First-principles data

Task: estimate the PBEsol result for a neutral In vacancy (V_In) (site 4 of 4) in In4AlP5 (space group Cm) (30-atom simulation cell).
Answer: mean outward shift of the defect site's first shell of neighbours -0.288 Å and largest shift of a host atom 0.367 Å

Task: estimate the PBEsol result for a neutral Ti vacancy in TiNbRu2 (space group P4/mmm) (32-atom cell).
Answer: mean outward shift of the defect site's first shell of neighbours 0.003 Å and largest shift of a host atom 0.083 Å